{"compound": "TiTl3Cl7", "space_group": "No. 8", "method": "r2SCAN+rVV10", "c-axis hole mass m_h,c [mₑ]": 0.73, "effective hole mass parallel to b [mₑ]": 3.4, "effective mass of holes normal to the (100) plane [mₑ]": 15}
{"compound": "MnPbSr2Cl8", "space_group": "No. 10", "method": "r2SCAN+U+rVV10", "hole effective mass at 20° from the c* axis [mₑ]": 6.2, "effective hole mass parallel to b [mₑ]": 13, "effective mass of holes at 20° to the a-axis [mₑ]": 21}
{"compound": "C11H7Cl3N2O", "space_group": "No. 2", "method": "r2SCAN+rVV10", "hole mass along the a-axis [mₑ]": 1.8}
{"compound": "Na4Cr3VO8", "space_group": "R-3m", "method": "r2SCAN+U", "effective mass of holes in the a–b plane [mₑ]": 3.9, "c-axis hole mass m_h,c [mₑ]": 32}
{"compound": "Be2TlRb3F8", "space_group": "No. 164", "method": "r2SCAN", "effective mass of holes in the a–b plane [mₑ]": 12}
{"compound": "C16H16N2O5Zn", "space_group": "No. 2", "method": "r2SCAN+rVV10", "hole mass m_h at 4 degrees from [101] [mₑ]": 14, "hole effective mass at 11° from the normal to the ac plane [mₑ]": 37}
{"compound": "SmSrCsCl6", "space_group": "No. 163", "method": "r2SCAN+rVV10", "effective mass of holes in the a–b plane [mₑ]": 16, "c-axis hole mass m_h,c [mₑ]": 6.6}
{"compound": "MnMg14CaO16", "space_group": "No. 47", "method": "r2SCAN+U", "hole mass along the a-axis [mₑ]": 2.5}
{"compound": "GaBa2LiSe4", "space_group": "No. 11", "method": "r2SCAN+rVV10", "effective hole mass parallel to b [mₑ]": 0.25, "effective hole mass along a direction tilted 2° from the normal to the b–c plane [mₑ]": 2.1, "hole effective mass at 2° from the c axis [mₑ]": 5.0}
{"compound": "hexagonal LiKSO4", "method": "r2SCAN", "effective mass of holes in the a–b plane [mₑ]": 13, "c-axis hole mass m_h,c [mₑ]": 2.7}
{"compound": "Hf3CeO8", "space_group": "No. 2", "method": "r2SCAN", "hole effective mass at 8° from the b axis [mₑ]": 2.1, "effective hole mass along a direction tilted 8° from the normal to the b–c plane [mₑ]": 4.9, "hole effective mass at 8° from the c* axis [mₑ]": 12}
{"compound": "CaGeI4", "space_group": "No. 12", "method": "r2SCAN+rVV10", "effective hole mass parallel to b [mₑ]": 0.77, "hole effective mass at 14° from the c* axis [mₑ]": 1.0, "effective mass of holes at 14° to the a-axis [mₑ]": 3.1}
{"compound": "VTiMnSe2S2", "space_group": "No. 8", "method": "r2SCAN", "effective hole mass parallel to b [mₑ]": 1.8, "hole effective mass at 10° from the c* axis [mₑ]": 4.1, "effective mass of holes at 10° to the a-axis [mₑ]": 14}
{"compound": "WSc6O12", "space_group": "No. 148", "method": "r2SCAN", "effective mass of holes in the a–b plane [mₑ]": 4.1, "c-axis hole mass m_h,c [mₑ]": 1.3}
{"compound": "Au2MnI4", "space_group": "No. 121", "method": "r2SCAN+U+rVV10", "effective mass of holes in the a–b plane [mₑ]": 0.89, "c-axis hole mass m_h,c [mₑ]": 2.1}
{"compound": "AuPbAsO4", "space_group": "No. 13", "method": "r2SCAN", "c-axis hole mass m_h,c [mₑ]": 0.21, "effective hole mass parallel to b [mₑ]": 2.7, "effective mass of holes normal to the (100) plane [mₑ]": 7.1}
{"compound": "WO2F", "space_group": "No. 7", "method": "r2SCAN+U", "effective mass of holes at 2° to the a-axis [mₑ]": 1.3, "effective hole mass parallel to b [mₑ]": 1.4, "hole effective mass at 2° from the c* axis [mₑ]": 6.9}
{"compound": "K3Tb2ScS6", "space_group": "C2/m", "method": "r2SCAN+rVV10", "hole mass along the a-axis [mₑ]": 0.60, "effective hole mass parallel to b [mₑ]": 0.60, "effective hole mass along the ab-plane normal [mₑ]": 3.9}
{"compound": "Sc3O7As", "space_group": "No. 160", "method": "r2SCAN", "effective mass of holes in the a–b plane [mₑ]": 3.1, "c-axis hole mass m_h,c [mₑ]": 4.1}
{"compound": "Cs2VBr2Cl4", "space_group": "I4/mmm", "method": "r2SCAN+U+rVV10", "effective mass of holes in the a–b plane [mₑ]": 3.2, "c-axis hole mass m_h,c [mₑ]": 4.5}
{"compound": "C12H10Cl2N2O6", "space_group": "No. 2", "method": "r2SCAN+rVV10", "hole mass m_h at 5 degrees from [110] [mₑ]": 1.7, "hole mass m_h at 12 degrees from [1−1−1] [mₑ]": 9.9, "hole effective mass at 24° from the c axis [mₑ]": 21}
{"compound": "RePbO4Cl", "space_group": "No. 31", "method": "r2SCAN", "effective hole mass parallel to b [mₑ]": 1.6, "hole mass along the a-axis [mₑ]": 4.8, "c-axis hole mass m_h,c [mₑ]": 10}
{"compound": "Rb3NaNp2Se6", "space_group": "C2/m", "method": "r2SCAN+rVV10", "effective mass of holes at 2° to the a-axis [mₑ]": 3.9, "effective hole mass parallel to b [mₑ]": 4.1, "hole effective mass at 2° from the c* axis [mₑ]": 16}
{"compound": "GaPmTeO6", "space_group": "No. 163", "method": "r2SCAN", "effective mass of holes in the a–b plane [mₑ]": 7.0, "c-axis hole mass m_h,c [mₑ]": 4.6}